ZrSe5 [Cmcm], -0.8% uniaxial strain along [001]; optPBE-vdW (remark: doubtful); lowest optical phonon at the zone centre (negative if imaginary) 17.92 cm⁻¹
KIrSe2 [R-3m]; BLYP; lowest optical phonon at the zone centre (negative if imaginary) 92.50 cm⁻¹
lead gallium aluminum oxide (PbGaAlO₄) [P4/nbm]; HSE06 hybrid DFT; lowest optical phonon at the zone centre (negative if imaginary) -79.31 cm⁻¹
ordered Cd₀.₈Hg₀.₂S₀.₆Te₀.₄ [R3m], sheared by +4.5% between the [11-20] and [1-100] axes; DFT (PBEsol); lowest optical phonon at the zone centre (negative if imaginary) 19.87 cm⁻¹